r²SCAN+rVV10 predicts that the (001) facet of F8SSi in P-4, No. 81 has an E_surf of 0.06 J/m2.